Simulation summary

According to r²SCAN+rVV10//rev-vdW-DF2, the reaction Al(CH3)3* + MoO2I2* → Al(CH3)3I* + MoO2I* on Mo(111) (remark: the same calculation in rev-vdW-DF2 missed its lab check; a bond is so stretched that an adsorbate may be little more than its pieces; the barrier may be far too high, as the path may not begin at the reactant's lowest pose; only an estimate, as no saddle converged; further bonds break past the saddle) has a ΔE‡ from the separately adsorbed reactants of 3.49 eV.
According to r²SCAN+rVV10//rev-vdW-DF2, the reaction of surface-bound Hf(CH₃)₂ with one hydrogen adatom to yield Hf(CH₃) and CH₄, both adsorbed, on the Si-terminated (210) face of HfSi (b axis shortest, a axis longest) (remark: the same calculation in rev-vdW-DF2 missed its lab check; the saddle is only one stage's, and another may be higher; a lower minimum lies just before the saddle; DFT didn't follow the whole path) has a ΔE‡ from the separately adsorbed reactants of 1.02 eV.
At the rev-vdW-DF2 level, the reaction Rh(EtCp)(CO)2* + O* → Rh(EtCp)(CO)* + CO2* on Rh(111) precovered with 7.6 O per nm² (1.57 nm² cell) (remark: this method missed its lab check on clean surfaces' barriers; the layer rearranges into a higher form than its reference, and a lower one may exist; the layer has a lower arrangement that the search missed; the search may have missed a lower arrangement of the layer) shows a ΔE‡ from the separately adsorbed reactants of 0.96 eV.
According to optB88-vdW//rev-vdW-DF2, the reaction Ru(acac)2(CO)2* + O* → Ru(acac)(CO)2* + CH3C(O)2CHC(CH3)O* on Ru(10-11) (acac: acetylacetonate) (remark: the same calculation in rev-vdW-DF2 missed its lab check; the saddle is only one stage's, and another may be higher; the barrier may be far too high, as the path may not begin at the reactant's lowest pose; DFT didn't follow the whole path) has a ΔE‡ from the separately adsorbed reactants of 1.81 eV.